Computed values

The (001) surface of CoAl3 (space group Pnma) (no spin) was studied in r²SCAN (remark: perhaps lowered by a distortion), where its surface formation energy equals 1.41 J m-2.

Within r2SCAN+rVV10, CsNaMoO4(110) (space group F-43m) (remark: perhaps lowered by a distortion) is found to have a surface formation energy of 0.21 J m-2.

Within r²SCAN, orthorhombic BaNb2O6(011) (space group C2221) is found to have a surface formation energy of 0.95 J m-2.

The (112) surface of La4Cu2Te3 (space group Cmc21) was studied in r²SCAN, where its surface formation energy equals 0.81 J m-2.